Calculated properties

crystal & space group & case & method & remark & result \\
\hline
tetragonal SrMg$_2$InGe & I4mm & - & optB88-vdW & doubtful: it includes the strain energy of another functional's geometry & E$_f$ -0.40 eV per atom \\
hexagonal LiCaBi & P6$_3$mc & - & GGA-PBEsol & - & wavenumber of the lowest-lying optical phonon at the Brillouin zone centre (negative if imaginary) 29.00 cm-1 \\
orthorhombic SnPtO$_4$ & Cmmm & - & HSE & - & calculated smallest direct gap 1.408 eV \\
monoclinic Pd$_3$PtTe$_4$ & C2/m & - & GGA-PBEsol & - & avg. distance from Pd to its 8 NNs 2.793 Å; avg. distance from Pt to its 8 NNs 2.786 Å \\
monoclinic TiMoS$_3$Se & Cm & with the lattice vectors of TiZrS$_3$Se & rVV10 & - & density of electronic states g(E) within roughly 0.2 eV on either side of the Fermi level 0.441 states/eV per atom; spin polarisation of the electronic states near the Fermi level 75.76 %; largest local spin magnetic moment μ$_{spin}$ 1.398 μ_B \\
tetragonal AgNi$_2$AlO$_4$ & I-42m & - & GGA-PBEsol & - & magnetization M 0.50 μ_B/atom \\
TiTaHfRu3 & P3m1 & on the lattice of TiTaNbRu3 & GGA-PBEsol & - & basal-plane ρ$_e$-ph at 300 K 20.70 μΩ·cm; 300 K lattice-scattering resistivity along c 17.19 μΩ·cm; electron-phonon coupling strength λ 0.384; electron mean free path λ (300 K) 10.34 nm \\
HfTiSi2S8 & I-4m2 & -1.5% uniaxial strain along [100] & GGA-PBEsol & without LO-TO splitting & highest-frequency Γ mode without LO–TO splitting 603 cm-1 \\
monoclinic W$_3$SiGe$_5$ & C2 & - & PET-MAD-S 1.6 (machine-learned potential) & - & wavenumber of the lowest-lying optical phonon at the Brillouin zone centre (negative if imaginary) 119.6 cm-1 \\
chalcopyrite ZnSiSb$_2$ & - & under biaxial strain of +0.5% in the (100) plane & HSE & without LO-TO splitting & highest-frequency Γ mode without LO–TO splitting 349 cm-1 \\
tetragonal Mg$_4$CuGa & I422 & - & HSE03 & - & V/N 19.4 Å³/atom \\
Ba2YZrO6 & C2/m & +1.2% biaxial strain in the (001) plane & MACE-MPA-0 (machine-learned potential) & - & wavenumber of the lowest-lying optical phonon at the Brillouin zone centre (negative if imaginary) 21.91 cm-1 \\
hexagonal TiNbGaC & P-6m2 & - & HSE & - & V/N 13.8 Å³/atom \\
cubic Mg$_6$In$_2$N & Fm-3m & - & MS0 & - & V/N 19.2 Å³/atom \\
hexagonal MoVN$_2$ & P-6 & - & PET-MAD-S 1.6 (machine-learned potential) & without LO-TO splitting & highest-frequency Γ mode without LO–TO splitting 594 cm-1 \\
monoclinic Ti$_2$MoC & C2/m & - & RPA@r2SCAN & - & E$_f$ -0.39 eV per atom \\
orthorhombic HfZrV$_2$Sn$_2$ & Cmcm & - & SevenNet-0 (machine-learned potential) & doubtful: it relaxed to a cell whose proportions differ from the given one's by over 8% & G$_{VRH}$ 21.42 GPa; VRH Young's modulus 59.35 GPa; largest normal-mode wavenumber at the simulation cell's Brillouin-zone center 238.4 cm-1; energy relative to the composition-weighted average of HfVSn and ZrVSn in their I4/mmm forms 0.461 meV atom⁻¹; Poisson's ratio from the Hill-averaged bulk and shear moduli 0.386; aggregate compressional wave velocity V$_P$ 3.737 km s⁻¹ \\
rhombohedral MgAl$_2$S$_4$ & R-3m & - & rev-vdW-DF2 & doubtful: two programs disagree under rev-vdW-DF2 & c-axis component of the lattice thermal conductivity tensor at 300 K 2.051 W/m·K \\
cubic Al$_2$RuCu & Fm-3m & with the lattice vectors of Ti$_2$RuCu & r²SCAN & - & wavenumber of the lowest-lying optical phonon at the Brillouin zone centre (negative if imaginary) 119.3 cm-1; electron-phonon coupling strength λ 0.443; electron mean free path λ (300 K) 7.449 nm \\
YZr2Au & P4mm & - & MS-PBEl & - & density of electronic states g(E) within roughly 0.2 eV on either side of the Fermi level 1.053 states/eV per atom; average band velocity magnitude at E$_F$ 2.276 10⁵ m/s \\
Ag4Al & Cmmm & - & r2SCAN+D4+SOC & - & density of electronic states g(E) within roughly 0.2 eV on either side of the Fermi level 0.275 states/eV per atom \\
orthorhombic CsO & Cmce & +1.5% uniaxial deformation along [010] & r²SCAN & - & ε(0) 8.7 \\
monoclinic Ge$_5$Se$_6$ & C2/m & - & MACE-MPA-0 (machine-learned potential) & - & E$_f$ -0.22 eV per atom \\
L12 Ni3Ge & Pm-3m & -4.5% biaxial strain in the (111) plane & MS-PBEl & doubtful: the average over energy may be far from the value at the Fermi level itself, and can even change the other way & density of electronic states g(E) within roughly 0.2 eV on either side of the Fermi level 0.536 states/eV per atom \\
CdZn4Se4Te & R3m & at 1 GPa & GGA-PBEsol & without LO-TO splitting & highest-frequency Γ mode without LO–TO splitting 233 cm-1 \\
trigonal TaHf$_2$S$_2$Se$_4$ & P3m1 & - & r2SCAN+rVV10 & - & density of electronic states g(E) within roughly 0.2 eV on either side of the Fermi level 0.291 states/eV per atom \\
tetragonal MgCu$_2$SnTe$_4$ & I-42m & - & TPSSh & - & calculated energy band gap 0.74 eV \\
rhombohedral Sc$_2$InAlN$_4$ & R3m & - & r²SCAN & - & hole eff. mass (directional harmonic avg.) 0.631 m0 \\
trigonal Bi$_2$O$_2$S & P-3m1 & under biaxial strain of +1% in the (0001) plane & r²SCAN & - & V/N 18.7 Å³/atom \\
tetragonal Y$_2$HfC$_3$ & I4/mmm & - & HISS & - & calculated energy band gap 0.00 eV \\
cubic Hf$_3$TiZn$_4$ & Im-3m & - & r²SCAN & - & calculated energy band gap 0.00 eV \\
tetragonal Ca$_2$ScAg$_3$ & P4/mmm & - & r²SCAN & - & intrinsic resistivity at 300 K 16.4 μΩ·cm \\